First-principles data

We ran RPBE//r²SCAN+rVV10 on the reaction Zn* + 2 F* + 2 Hhfac(g) → Zn vacancy + Zn(hfac)2(g) + 2 HF(g) at a top Zn atom (originally bonded to 5 F) on ZnF2(110) (1.65 nm² cell) (remark: r2SCAN+rVV10 missed its lab check on which materials etch; a structure isn't fully relaxed) and found that its overall energy of reaction per atom etched is 1.11 eV.
We ran optB88-vdW//rev-vdW-DF2 on the NH(a) → H(a) + N(a) dissociation step on the Ni/Si-terminated NiSi(111) facet (remark: not checked against measurements) and found that its reaction energy with each species adsorbed separately is 0.12 eV.
When Hf2Ni3Si4 in Cmce (r2SCAN structure, axes a < c < b) is calculated with LAK, the G/A (ballistic) across (111) is 0.415 ×10¹⁵ S/m².
We ran CCSD(T)//ωB97X-D3(BJ) on gaseous AlMe(NH2)2 (name: diamido(methyl)aluminium) (remark: not checked against measurements) and found that its adiabatic ionization energy is 9.02 eV.